Calculated properties

Crystal; Space group; Method; Remark; Incompressibility [GPa]
MgZnGe2As4; No. 82; PBEsol; -; 62
KBrCl2; No. 166; PET-MAD-S 1.6 (machine-learned potential); -; 15
Ba3SrZn2P2Sb2; No. 6; PET-OMat-S (machine-learned potential); -; 28
CdMn4Se4Te; No. 8; MACE-MPA-0 (machine-learned potential); not the ground state; 43
NbW3Mo6; No. 38; PBEsol; doubtful: it relaxed to a cell whose proportions differ from the given one's by over 8%; 284
Ti2SnPtS8; No. 156; rVV10; -; 43
NbMo4; R-3m; PET-OMat-S (machine-learned potential); -; 234
Hg3Zn5S7Se; No. 156; PET-MAD-S 1.6 (machine-learned potential); -; 64
MgVO2; C2/m; LC-ωPBE; -; 181
Zn2CdGe3As6; No. 5; PBEsol; -; 65
ZnSiN2; P3m1; PET-MAD-S 1.6 (machine-learned potential); -; 185
Ti6InSb2; No. 189; PBEsol; -; 120
RaB2H6; No. 160; PBEsol; -; 23
antiperovskite Ti3InN; -; PBEsol; -; 167
SnPb2SiO8; No. 10; PBEsol; -; 173
FeCd3Se4; No. 111; MACE-MPA-0 (machine-learned potential); -; 42
Sc3ZnAl2; P4/mmm; PBEsol; -; 83
Ba2TiSnSe6; No. 225; LDA; -; 59
Ag2HgSnSe4; No. 121; LDA; -; 59
NaCaCdInBr6; No. 146; MACE-MPA-0 (machine-learned potential); -; 21
KNaZnTe2; I-4m2; WC; -; 19
Pb5S3Se2; No. 71; MACE-MPA-0 (machine-learned potential); -; 47
Ta4Ti3; No. 191; SevenNet-l3i5 (machine-learned potential); -; 170
SnSi7; No. 38; PBEsol; -; 83
PtMoTe4; No. 187; rVV10; -; 37
Cd4ZnHgSe6; No. 1; PBEsol; -; 54
ZrTiZnIn; No. 99; PET-OMat-S (machine-learned potential); -; 95
BaB2SiSe6; P1; PBEsol; -; 41
Ca2PtO4; No. 65; SevenNet-l3i5 (machine-learned potential); -; 96
GaAl2As2Sb; No. 119; PET-OMAD-S (machine-learned potential); -; 59
YHfPtPd; No. 216; PBEsol; -; 142
NbMo2Ru; Ama2; PET-OMAD-S (machine-learned potential); -; 239